Simulation summary

aqueous [Zr(C3H7NO2)(OH)4(H2O)] complex, octahedral, singlet, ligand bound by 1 carboxyl O, protonated at amine N; ligand, in any protonation state: β-alaninate
functional: B3LYP-D4/C-PCM with 12 explicit outer waters
average Zr–O(carboxyl) bond length: 2.179 Å
average Zr–O(hydroxide) bond length: 2.063 Å
d_avg(Zr–OH₂): 2.317 Å
number of solute–outer water hydrogen bonds with the solute as donor: 5
number of solute–outer water hydrogen bonds with the solute as acceptor: 7